{"compound": "HfNbS4", "system": "sheet, +1.2% uniaxial strain along a shortest lattice vector", "method": "DFT (PBEsol)", "density of states within about 0.2 eV of the Fermi energy [states/eV per atom]": 0.372, "strain energy per atom [meV/atom]": 1.166, "σ_2D (uniaxial, tensile positive) [N/m]": 1.024}
{"compound": "WMoCo6", "space_group": "P-6m2", "method": "DFT (PBEsol)", "density of states within about 0.2 eV of the Fermi energy [states/eV per atom]": 0.785, "spin polarisation near the Fermi level [%]": -6.47, "highest spin magnetic moment among all atomic sites [μB]": 0.308}
{"compound": "Ga2PBi", "space_group": "R3m", "system": "[0001] axis strained uniaxially by -1%", "method": "DFT-LDA", "density of states within about 0.2 eV of the Fermi energy [states/eV per atom]": 0.119, "strain energy per atom [meV/atom]": 0.735, "longitudinal stress in uniaxial tension (+) or compression (−) [GPa]": -1.038}
{"compound": "In3GaAs4", "space_group": "Pmmm", "system": "pressure: 3 GPa", "method": "PBE+D3(BJ)", "density of states within about 0.2 eV of the Fermi energy [states/eV per atom]": 0.397}
{"compound": "La2PtSi6", "space_group": "Amm2", "method": "DFT (PBEsol)", "density of states within about 0.2 eV of the Fermi energy [states/eV per atom]": 0.355}
{"compound": "Ta2NbWRu4", "space_group": "P4mm", "system": "pressure: 2 GPa", "method": "DFT (PBEsol)", "density of states within about 0.2 eV of the Fermi energy [states/eV per atom]": 0.940}
{"compound": "B33 ZrAl", "method": "DFT-LDA", "density of states within about 0.2 eV of the Fermi energy [states/eV per atom]": 0.727, "average electron speed at the Fermi level [10⁵ m/s]": 3.806}
{"compound": "PbSiSb2", "space_group": "R3m", "method": "revTPSS", "density of states within about 0.2 eV of the Fermi energy [states/eV per atom]": 0.284, "average electron speed at the Fermi level [10⁵ m/s]": 5.241}
{"compound": "RuIrGeSi", "space_group": "P4mm", "system": "+1% isotropic strain within the (001) plane", "method": "optB88-vdW", "density of states within about 0.2 eV of the Fermi energy [states/eV per atom]": 0.609, "average electron speed at the Fermi level [10⁵ m/s]": 4.039, "strain energy per atom [meV/atom]": 3.103, "avg. in-plane stress (+ = tension) [GPa]": 2.884}
{"compound": "CdO (cadmium(II) oxide)", "space_group": "Fm-3m", "method": "DFT-LDA", "density of states within about 0.2 eV of the Fermi energy [states/eV per atom]": 0.048}
{"compound": "Ti3C2", "space_group": "R3m", "system": "+3% isotropic strain within the (0001) plane", "method": "optB86b-vdW", "density of states within about 0.2 eV of the Fermi energy [states/eV per atom]": 0.459}
{"compound": "CuGaAl", "space_group": "Pmmm", "method": "DFT (PBEsol)", "density of states within about 0.2 eV of the Fermi energy [states/eV per atom]": 0.327, "average electron speed at the Fermi level [10⁵ m/s]": 10.35}
{"compound": "BeGeSb2", "space_group": "P3m1", "method": "DFT (PBE)", "density of states within about 0.2 eV of the Fermi energy [states/eV per atom]": 0.153, "average electron speed at the Fermi level [10⁵ m/s]": 4.874}
{"compound": "fluorite-type cobalt disilicide", "space_group": "Fm-3m", "system": "+2% isotropic strain within the (001) plane", "method": "PW91", "density of states within about 0.2 eV of the Fermi energy [states/eV per atom]": 0.366, "average electron speed at the Fermi level [10⁵ m/s]": 7.078, "strain energy per atom [meV/atom]": 6.901, "avg. in-plane stress (+ = tension) [GPa]": 4.136}
{"compound": "Pd2Ni2SiGe3", "space_group": "Pm", "system": "[100] axis strained uniaxially by +3%", "method": "LAK", "density of states within about 0.2 eV of the Fermi energy [states/eV per atom]": 0.345}
{"compound": "TaNb4C5", "space_group": "C2/m", "system": "fixed TaNb4N5 cell", "method": "optB88-vdW", "density of states within about 0.2 eV of the Fermi energy [states/eV per atom]": 0.350}